With rev-vdW-DF2, we obtain for SiPSe3 (space group C2/m) an average Si-site bond length (6 nearest neighbors) of 2.543 Å. With r2SCAN, we obtain for CdSiO3 (space group C2/m) an average Si-site bond length (6 nearest neighbors) of 1.837 Å. With PBE, we obtain for SiGeO4 (space group P21/c) an average Si-site bond length (6 nearest neighbors) of 1.813 Å. Calculations on ordered Sn0.75Si0.25O2 (space group P2/m) with PBE yield an average Si-site bond length (6 nearest neighbors) of 1.880 Å.